DFT results

At the r²SCAN level, Y-doped tetragonal (P42/nmc) ZrO2 with Y on 6.25% of cation sites and compensating vacancies on 1.56% of O sites (clamped to the polar phase's (001) plane at +1% biaxial strain, in its own lowest orientation, one quasi-random Zr30Y2O63 cell) (remark: not checked against measurements; the tetragonal cell is distorted, and is tetragonal only on average) shows a mean optical permittivity of 4.85.